Compound & Case & Functional & Remark & E_seg^FS (substitutional site in bulk Rh → most stable site on either fracture surface, negative = bound) [eV] \\
\hline
W at the Σ7 (321)[-111] symmetric tilt grain boundary in fcc Rh & one solute atom per 0.81 nm² & r2SCAN & not checked against measurements; the host has moments that may be an artifact & -0.28 \\